Simulation summary

Ir4Zn3Ga [I4/mmm] by r²SCAN -> absorption of a small sphere in water (400 to 700 nm) 20 μm²/μm³, absorption of a small sphere in water (700 to 1350 nm) 7.5 μm²/μm³
cubic SrPd<sub>3</sub>Rh<sub>4</sub>O<sub>12</sub> [Im-3] by r²SCAN -> absorption of a small sphere in water (400 to 700 nm) 12 μm²/μm³, absorption of a small sphere in water (700 to 1350 nm) 6.9 μm²/μm³
Ti4WIr [P-3m1] by r²SCAN -> absorption of a small sphere in water (400 to 700 nm) 12 μm²/μm³, absorption of a small sphere in water (700 to 1350 nm) 3.8 μm²/μm³
cubic TiNiSb [F-43m] by r²SCAN -> absorption of a small sphere in water (400 to 700 nm) 7.8 μm²/μm³, absorption of a small sphere in water (700 to 1350 nm) 4.4 μm²/μm³
Mg14AgGa [Amm2] by r²SCAN -> absorption of a small sphere in water (400 to 700 nm) 4.9 μm²/μm³, absorption of a small sphere in water (700 to 1350 nm) 1.1 μm²/μm³
cubic Mo<sub>3</sub>Pt<sub>2</sub>N [P4<sub>1</sub>32] by r²SCAN -> absorption of a small sphere in water (400 to 700 nm) 8.3 μm²/μm³, absorption of a small sphere in water (700 to 1350 nm) 2.6 μm²/μm³
kagome LuV<sub>6</sub>Sn<sub>6</sub> by r²SCAN -> absorption of a small sphere in water (400 to 700 nm) 14 μm²/μm³, absorption of a small sphere in water (700 to 1350 nm) 5.6 μm²/μm³
monoclinic Hf<sub>2</sub>Zr<sub>3</sub>TiN<sub>6</sub> [C2/m] by r²SCAN -> absorption of a small sphere in water (400 to 700 nm) 60 μm²/μm³, absorption of a small sphere in water (700 to 1350 nm) 1.2 μm²/μm³
hexagonal TiAuZn [P-6m2] by r²SCAN -> absorption of a small sphere in water (400 to 700 nm) 19 μm²/μm³, absorption of a small sphere in water (700 to 1350 nm) 4.4 μm²/μm³
rhombohedral LaYSe<sub>2</sub> [R3m] by r2SCAN+rVV10 -> absorption of a small sphere in water (400 to 700 nm) 31 μm²/μm³, absorption of a small sphere in water (700 to 1350 nm) 8.6 μm²/μm³
tetragonal BaAg<sub>2</sub>BiSb [P4/nmm] by r2SCAN+rVV10 -> absorption of a small sphere in water (400 to 700 nm) 13 μm²/μm³, absorption of a small sphere in water (700 to 1350 nm) 10 μm²/μm³
Ca3TaNb2N6 [C2/m] by r²SCAN -> absorption of a small sphere in water (400 to 700 nm) 15 μm²/μm³, absorption of a small sphere in water (700 to 1350 nm) 19 μm²/μm³
Sc2PtZn [P4/mmm] by r²SCAN -> absorption of a small sphere in water (400 to 700 nm) 24 μm²/μm³, absorption of a small sphere in water (700 to 1350 nm) 6.7 μm²/μm³
monoclinic Ag<sub>2</sub>AuGe [C2/c] by r²SCAN -> absorption of a small sphere in water (400 to 700 nm) 17 μm²/μm³, absorption of a small sphere in water (700 to 1350 nm) 3.1 μm²/μm³
orthorhombic PdCu<sub>2</sub>Au<sub>2</sub> [Cmc2<sub>1</sub>] by r²SCAN -> absorption of a small sphere in water (400 to 700 nm) 21 μm²/μm³, absorption of a small sphere in water (700 to 1350 nm) 5.2 μm²/μm³
Mg6In5Sn [Immm] by r²SCAN -> absorption of a small sphere in water (400 to 700 nm) 6.4 μm²/μm³, absorption of a small sphere in water (700 to 1350 nm) 2.9 μm²/μm³
hexagonal Mg<sub>3</sub>NiAl<sub>3</sub>Si<sub>2</sub> [P-62m] by r²SCAN -> absorption of a small sphere in water (400 to 700 nm) 9.1 μm²/μm³, absorption of a small sphere in water (700 to 1350 nm) 2.9 μm²/μm³
rhombohedral La<sub>8</sub>AsTe<sub>4</sub>S<sub>3</sub> [R-3m] by r2SCAN+rVV10 -> absorption of a small sphere in water (400 to 700 nm) 16 μm²/μm³, absorption of a small sphere in water (700 to 1350 nm) 19 μm²/μm³
CaMgZn17 [R3m] by r²SCAN -> absorption of a small sphere in water (400 to 700 nm) 7.8 μm²/μm³, absorption of a small sphere in water (700 to 1350 nm) 2.7 μm²/μm³
W2Rh9Zn [P4/mmm] by r²SCAN -> absorption of a small sphere in water (400 to 700 nm) 6.4 μm²/μm³, absorption of a small sphere in water (700 to 1350 nm) 2.5 μm²/μm³
orthorhombic VIr<sub>2</sub>Pd [Ama2] by r²SCAN -> absorption of a small sphere in water (400 to 700 nm) 6.3 μm²/μm³, absorption of a small sphere in water (700 to 1350 nm) 2.5 μm²/μm³
monoclinic Sr<sub>3</sub>In<sub>4</sub>Al<sub>2</sub> [C2/m] by r²SCAN -> absorption of a small sphere in water (400 to 700 nm) 14 μm²/μm³, absorption of a small sphere in water (700 to 1350 nm) 4.4 μm²/μm³
orthorhombic Sr<sub>3</sub>Pd<sub>3</sub>In [Cmcm] by r²SCAN -> absorption of a small sphere in water (400 to 700 nm) 32 μm²/μm³, absorption of a small sphere in water (700 to 1350 nm) 7.2 μm²/μm³
monoclinic In<sub>2</sub>Ga<sub>4</sub>Bi [P2/m] by r²SCAN -> absorption of a small sphere in water (400 to 700 nm) 4.0 μm²/μm³, absorption of a small sphere in water (700 to 1350 nm) 1.1 μm²/μm³